At the rev-vdW-DF2 level, the reaction Ru(chd)(CO)3* → Ru(CO)3* + chd* on Al-terminated RuAl(100) precovered with 6.2 CH3 per nm² (1.61 nm² cell, chd: 1,3-cyclohexadiene) (remark: DFT didn't follow the whole path) shows a Ru-C separation at the saddle point for the dissociating bond of 2.96 Å, a magnitude of the TS imaginary frequency with the slab atoms held fixed of 126 cm⁻¹, a net charge on the adsorbate at the saddle point (Bader partitioning) of -1.60 e and a zero-point energy contribution to the forward activation barrier of -0.09 eV.
At the rev-vdW-DF2 level, the reaction Ru(cod)(CO)3* → Ru(cod)(CO)2* + CO* on Ru(0001) precovered with 7.5 O per nm² (1.59 nm² cell, cod: 1,5-cyclooctadiene) (remark: the barrier may be far too high, as the path may not begin at the reactant's lowest pose) shows a Ru-C separation at the saddle point for the dissociating bond of 2.46 Å, a magnitude of the TS imaginary frequency with the slab atoms held fixed of 72 cm⁻¹, a net charge on the adsorbate at the saddle point (Bader partitioning) of -0.47 e and a zero-point energy contribution to the forward activation barrier of 0.00 eV.